Computed values

| formula | system | method | remark | reaction energy E_rxn, non-interacting separate adsorbates [eV] |
|---|---|---|---|---|
| reaction Al(N(CH3)2)2(Me-amd)* → Al(N(CH3)2)(Me-amd)* + N(CH3)2* on Al-terminated NiAl(100) | Me-amd: N,N'-dimethylacetamidinate | optB88-vdW//rev-vdW-DF2 | this method puts whole depositions too far uphill | -0.12 |